{"formula": "amorphous AlGeBOx (Al:Ge:B = 77:13:10)", "xc": "r²SCAN+rVV10", "remark": "a learned potential made the glass; this method failed its lab check; its conductivities tend to be low", "thermal conductivity at 300 K from Allen-Feldman theory [W/(m K)]": 1.28, "coefficient of thermal diffusivity at 300 K [mm²/s]": 0.522}
{"formula": "amorphous Al-Si-O-N (cation ratio Al:Si = 75:25, N/(N+O) = 0.5)", "xc": "r²SCAN+rVV10", "remark": "a learned potential made the glass", "harmonic specific heat at 500 K [J g⁻¹ K⁻¹]": 0.996, "harmonic specific heat at 600 K [J g⁻¹ K⁻¹]": 1.06}